| Compound | Case | Method | Remark | Result |
|---|---|---|---|---|
| a bilayer of boron phosphide on MoSSe (S-Mo-Se from the bottom) in AbA Ca stacking | sites lettered from the bottom, anions in capitals, strained to a common lattice | rev-vdW-DF2 with spin-orbit coupling | not checked against measurements | energy of the valence band top at K measured from the vacuum level above -5.143 eV; fraction of the VBM state localized on layer 1 from the bottom 79 %; fraction of the VBM state localized on layer 2 from the bottom 21 %; E_CBM at K w.r.t. the vacuum above the top surface -4.390 eV; contribution of layer 1 from the bottom to the conduction band minimum 7 %; contribution of layer 2 from the bottom to the conduction band minimum 93 % |
| a bilayer of SnSSe (S-Sn-Se from the bottom) on PtSe2 in AbC BaC stacking | sites lettered from the bottom, anions in capitals, strained to a common lattice | rev-vdW-DF2 | not checked against measurements | valence band maximum with respect to the top-surface vacuum level -5.608 eV; CBM energy referenced to the top-surface vacuum level -5.278 eV |
| bilayer van der Waals heterostructure of CdCl₂ on ZrSe₂ in the antiparallel AbC BaC configuration | stacking listed bottom to top, anions in uppercase, layers strained to a common in-plane lattice constant | HSE06 on r2SCAN+rVV10 geometries | not checked against measurements | valence band maximum at the Γ point with respect to the top-surface vacuum level -6.172 eV; fraction of the VBM state localized on layer 1 from the bottom 100 %; fraction of the VBM state localized on layer 2 from the bottom 0.00 %; conduction band edge at M with respect to the vacuum level above the slab -4.954 eV; contribution of layer 1 from the bottom to the conduction band minimum 100 %; contribution of layer 2 from the bottom to the conduction band minimum 0.00 % |
| bilayer of GaSe-type Ga2SeTe (Se-Ga-Ga-Te from the bottom) on ZrSe2 in AbC AbbA stacking | stacking listed bottom to top, anions in uppercase, layers strained to a common in-plane lattice constant | r2SCAN+rVV10 | not checked against measurements | valence band maximum at the Γ point with respect to the top-surface vacuum level -5.115 eV; fraction of the VBM state localized on layer 1 from the bottom 0.00 %; fraction of the VBM state localized on layer 2 from the bottom 100 %; conduction band edge at M with respect to the vacuum level above the slab -4.761 eV; contribution of layer 1 from the bottom to the conduction band minimum 98 %; contribution of layer 2 from the bottom to the conduction band minimum 2 % |
| a bilayer of WSSe (Se-W-S from the bottom) on WSSe (S-W-Se from the bottom) in AbA BcB stacking | under a vertical pressure of 1 GPa, sites lettered from the bottom, anions in capitals | rev-vdW-DF2 with spin-orbit coupling | not checked against measurements | energy of the valence band top at K measured from the vacuum level above -5.794 eV; fraction of the VBM state localized on layer 1 from the bottom 2 %; fraction of the VBM state localized on layer 2 from the bottom 98 %; conduction band edge E_c at 0.55 of the Γ–K distance from the zone center, relative to the vacuum level on the upper side -4.575 eV; contribution of layer 1 from the bottom to the conduction band minimum 60 %; contribution of layer 2 from the bottom to the conduction band minimum 40 % |
| single-layer MgBr₂ stacked on single-layer GaSe in the parallel AbbA BcA arrangement | stacking listed bottom to top, anions in uppercase, layers strained to a common in-plane lattice constant | LDA | not checked against measurements | valence band maximum with respect to the top-surface vacuum level -5.819 eV; CBM energy referenced to the top-surface vacuum level -3.813 eV |
| ZrSSe/SnSe₂ van der Waals bilayer in AbC BcA stacking, upper ZrSSe layer with Se facing SnSe₂, S facing vacuum and Zr in between | stacking listed bottom to top, anions in uppercase, layers strained to a common in-plane lattice constant | r2SCAN+rVV10 | not checked against measurements | VBM with respect to the top-side vacuum level (at 0.24 of the way from Γ to M) -6.103 eV; fraction of the VBM state localized on layer 1 from the bottom 99 %; fraction of the VBM state localized on layer 2 from the bottom 1 %; conduction band edge at M with respect to the vacuum level above the slab -5.172 eV; contribution of layer 1 from the bottom to the conduction band minimum 43 %; contribution of layer 2 from the bottom to the conduction band minimum 57 % |
| PtS₂ monolayer on a polar single-layer CuBiP₂S₆ substrate | commensurate √3×√3/1×1 stack, 30° relative rotation, matching strain applied to the polar layer, its dipole moment directed away from PtS₂, which faces its copper-free side | r2SCAN+rVV10 | not checked against measurements | valence band maximum relative to the vacuum above (at 0.47 of the way from Γ to M in the supercell's folded zone) -6.367 eV; fraction of the VBM state localized on layer 1 from the bottom 78 %; fraction of the VBM state localized on layer 2 from the bottom 22 %; conduction band minimum relative to the vacuum above (at 0.72 of the way from Γ to K in the supercell's folded zone) -4.636 eV; contribution of layer 1 from the bottom to the conduction band minimum 4 %; contribution of layer 2 from the bottom to the conduction band minimum 96 % |
| 5-layer MoSe₂ multilayer stacked AbA BcB CaC AbA CaC from the bottom up | stacking sequence read from the bottom up, capital letters denote anions | r2SCAN+rVV10 | not checked against measurements | valence band maximum at the Γ point with respect to the top-surface vacuum level -5.219 eV; fraction of the VBM state localized on layer 1 from the bottom 1 %; fraction of the VBM state localized on layer 2 from the bottom 10 %; fraction of the VBM state localized on layer 3 from the bottom 35 %; fraction of the VBM state localized on layer 4 from the bottom 43 %; fraction of the VBM state localized on layer 5 from the bottom 10 % |
| 4-layer GaS with AbbA BccB CaaC AccA stacking | stacking sequence read from the bottom up, capital letters denote anions | optB86b-vdW | not checked against measurements | valence band maximum with respect to the top-surface vacuum level -5.907 eV; CBM energy referenced to the top-surface vacuum level -4.110 eV |
| single PtSe₂ sheet on a polar monolayer Al₂Se₃ substrate of the α-In₂Se₃ structure type | 1×1 on 1×1, polar layer lattice-matched by strain and polarized toward PtSe₂, contact on its tetrahedral side | rev-vdW-DF2 | not checked against measurements | valence band maximum with respect to the top-surface vacuum level -4.939 eV; CBM energy referenced to the top-surface vacuum level -4.526 eV |
| a bilayer of SnSSe (S-Sn-Se from the bottom) on SnSe2 in AbC BcA stacking | sites lettered from the bottom, anions in capitals, strained to a common lattice | LDA | not checked against measurements | valence band maximum with respect to the top-surface vacuum level -5.778 eV; CBM energy referenced to the top-surface vacuum level -5.542 eV |
| an α-In2Se3-type monolayer of AlInSeTe2 (Te-Al-Se-In-Te from the bottom) | relaxed from a polar start, fourfold metal below and sixfold above | HSE06 on r2SCAN+rVV10 geometries | not checked against measurements | valence band maximum at the Γ point with respect to the top-surface vacuum level -5.807 eV; conduction band edge at M with respect to the vacuum level above the slab -4.435 eV |
| a bilayer of PtSSe (S-Pt-Se from the bottom) on GaS in AbbA BcA stacking | sites lettered from the bottom, anions in capitals, strained to a common lattice | HSE06 on r2SCAN+rVV10 geometries | not checked against measurements | valence-band maximum (VBM) energy referenced to the upper vacuum level, at a fraction 0.23 of the path from Γ to K -5.736 eV; fraction of the VBM state localized on layer 1 from the bottom 47 %; fraction of the VBM state localized on layer 2 from the bottom 53 %; CBM with respect to the top-surface vacuum level (at 0.46 of the distance from Γ to M) -3.850 eV; contribution of layer 1 from the bottom to the conduction band minimum 3 %; contribution of layer 2 from the bottom to the conduction band minimum 97 % |
| AbbA/CaaC/BccB/CbbC-stacked 4-layer GaSe | stacking sequence read from the bottom up, capital letters denote anions | rev-vdW-DF2 with spin-orbit coupling | not checked against measurements | valence-band maximum (VBM) energy referenced to the upper vacuum level, at a fraction 0.11 of the path from Γ to K -5.391 eV; fraction of the VBM state localized on layer 1 from the bottom 18 %; fraction of the VBM state localized on layer 2 from the bottom 38 %; fraction of the VBM state localized on layer 3 from the bottom 32 %; fraction of the VBM state localized on layer 4 from the bottom 12 %; CBM energy at the Γ point referenced to the top-surface vacuum level -4.379 eV |
| a bilayer of H-MoSeTe (Se-Mo-Te from the bottom) in AbA BcB stacking | sites lettered from the bottom, anions in capitals | LDA | not checked against measurements | valence band maximum with respect to the top-surface vacuum level -4.493 eV; CBM energy referenced to the top-surface vacuum level -3.683 eV |